Computed values

## an interstitial H2 molecule in amorphous Ga-Zn oxide (Ga:Zn = 1:5), mean over sites beside voids
r2SCAN + transition-state theory results
remark: a learned potential made the glass; not checked against measurements
log10 of the lowest-barrier hop's rate per second (charge 0, H2 moves to another place, at 100 °C): 0.4
log10 of the lowest-barrier hop's rate per second (charge 0, H2 moves to another place, at 250 °C): 3.7
log10 of the lowest-barrier hop's rate per second (charge 0, H2 moves to another place, at 400 °C): 5.6